compound; space group; case; functional; remark; result
BaNiInF7; C2/c, monoclinic; -; PBE+U; -; atomic volume 14.6 A^3/atom
Cs6PAs; P-6m2; -; PET-OMat-S (machine-learned potential); -; bulk modulus B 9 GPa
scheelite-type HfGeO4; -; -; PBEsol; without LO-TO splitting; highest-frequency Γ mode without LO–TO splitting 770 cm-1
ordered Sc0.75In0.25N; C2/m, monoclinic; ε_biax = -1% in the (001) plane; LDA; -; atomic volume 11.1 A^3/atom